amorphous Al₂O₃ with 7.2 OH/nm², 2,2,6,6-tetramethyl-3,5-heptanedione (enol) adsorbed, 2.22 nm² supercell, gas pressure 10 Pa / transition-state theory on rev-vdW-DF2//r²SCAN+rVV10 (remark: not checked against measurements; one patch of a glass that a learned potential made; the slab has a lower form) / log10(equilibrium coverage) of the molecularly adsorbed species at 250 °C, as a fraction of sites and with reactions neglected -3.6
amorphous SiO2 with 4.1 OH per nm², carrying the product of O-H* + RuCpEt(CO)2 → O-Ru(C5H5)(CO)2* + C2H6, H2 adsorbed, 1.45 nm² supercell, gas pressure 10 Pa / transition-state theory on optB88-vdW//r²SCAN+rVV10 (remark: not checked against measurements; one patch of a glass that a learned potential made; the precursor's own reaction is doubtful; the slab has a lower form) / log10(equilibrium coverage) of the molecularly adsorbed species at 250 °C, as a fraction of sites and with reactions neglected -7.9
amorphous Si₃N₄ surface with 4.3 NH₂ nm⁻² and 4.3 NH nm⁻², 2,2,6,6-tetramethyl-3,5-heptanedione (enol) adsorbed, 2.33 nm² supercell, gas pressure 10 Pa / transition-state theory on ωB97M-V//r²SCAN+rVV10 (remark: not checked against measurements; one patch of a glass that a learned potential made; the slab has a lower form) / log10(equilibrium coverage) of the molecularly adsorbed species at 250 °C, as a fraction of sites and with reactions neglected -5.5
bare W(110), tetrakis(dimethylamido)hafnium adsorbed on a full inhibitor layer of butanal (bound by butanal → C4H7O* + ½ H2; 4.0 per nm²), 1.48 nm² cell, gas at 10 Pa / transition-state theory on rev-vdW-DF2//r²SCAN+rVV10 (remark: not checked against measurements; with estimated vibrations) / log10(equilibrium coverage) of the molecularly adsorbed species at 250 °C, as a fraction of sites and with reactions neglected -10.6
a-HfO₂ with 6.7 F/nm², aniline adsorbed, 1.19 nm² supercell, gas pressure 10 Pa / transition-state theory on r²SCAN+rVV10 (remark: not checked against measurements; includes a rearrangement of the surface; one patch of a glass that a learned potential made; the slab has a lower form) / log10(equilibrium coverage) of the molecularly adsorbed species at 250 °C, as a fraction of sites and with reactions neglected -0.1
AlN(0001) slab in which three of every four top aluminum atoms carry NH₂ and the fourth carries NH₃, ethanol adsorbed, 1.00 nm² supercell, gas pressure 10 Pa / transition-state theory on HSE06-D3(BJ)//r²SCAN+rVV10 (remark: not checked against measurements; the polar slab has an unscreened field) / log10(equilibrium coverage) of the molecularly adsorbed species at 250 °C, as a fraction of sites and with reactions neglected -8.3
bare Cu(111), 1,3-dimethylimidazol-2-ylidene adsorbed, 0.88 nm² cell, gas at 10 Pa / transition-state theory on r²SCAN+rVV10 / log10(equilibrium coverage) of the molecularly adsorbed species at 250 °C, as a fraction of sites and with reactions neglected 0.0
pristine Pt(111), HfCl4 adsorbed, 1.07 nm² supercell, gas pressure 10 Pa / transition-state theory on rev-vdW-DF2//r²SCAN+rVV10 (remark: this method missed its lab check on desorption; its electronic state is in doubt) / log10(equilibrium coverage) of the molecularly adsorbed species at 250 °C, as a fraction of sites and with reactions neglected -0.2
TiN(100) (clean surface), dichlorobis(cyclopentadienyl)hafnium adsorbed, 1.16 nm² supercell, gas pressure 10 Pa / transition-state theory on rev-vdW-DF2//r²SCAN+rVV10 (remark: not checked against measurements) / log10(equilibrium coverage) of the molecularly adsorbed species at 250 °C, as a fraction of sites and with reactions neglected -4.1
pristine Mo(110), benzaldehyde adsorbed, 1.12 nm² supercell, gas pressure 10 Pa / transition-state theory on optB88-vdW//r²SCAN+rVV10 (remark: not checked against measurements) / log10(equilibrium coverage) of the molecularly adsorbed species at 250 °C, as a fraction of sites and with reactions neglected 0.0
pristine Ru(0001), MoCl5 adsorbed on a full inhibitor layer of aniline (bound by aniline → C6H6N* + ½ H2; 1.9 per nm²), 1.57 nm² supercell, gas pressure 10 Pa / transition-state theory on rev-vdW-DF2//r²SCAN+rVV10 (remark: not checked against measurements; its electronic state is in doubt; the inhibitors move aside, over an unknown barrier; with estimated vibrations) / log10(equilibrium coverage) of the molecularly adsorbed species at 400 °C, as a fraction of sites and with reactions neglected 0.0